Calculated properties

Compound  Symmetry  System  Functional  Result
RuCuAl12  Amm2, #38  at 10 GPa  r2SCAN  average DOS within approximately ±0.4 eV of the Fermi level 0.361 states/eV per atom
Ti3Nb2VN6  Amm2  +3% biaxial strain in the (001) plane  PBE  average DOS within approximately ±0.4 eV of the Fermi level 0.496 states/eV per atom; E_strained − E_unstrained 32.13 meV atom⁻¹; mean in-plane stress σ∥ (positive = tensile) 16.75 GPa